HSE06 predicts that C_i near the SiO2/4H-SiC(1-100) interface (1.0 Å into the amorphous SiO2 from interface 1, bonded to 1 C + 1 O at charge +2, bonded to 1 O at charge -2, Fermi level at the VBM of 4H-SiC, against graphite) (remark: one site in one model; includes a wider rearrangement of the stack; not checked against measurements) has a formation energy of the +2 charge state of -0.08 eV. HISS predicts that a germanium vacancy (V_Ge) near the interface of SiO2 with (110)-oriented Si0.75Ge0.25 biaxially strained to match silicon (2.6 Å into the Si0.75Ge0.25 from interface 2, at a site bonded to 4 Si, Fermi level at the VBM of Si0.75Ge0.25, against Ge) (remark: one site in one model; includes a wider rearrangement of the stack; the defect moves or rebonds away from this site; not converged with the cell's size; not checked against measurements) has a formation energy of the 0 charge state of 3.93 eV.